Computed values

Calculations on AlRhZrO5 (P21/c) with r2SCAN yield a heat of formation of -2.7 eV/atom.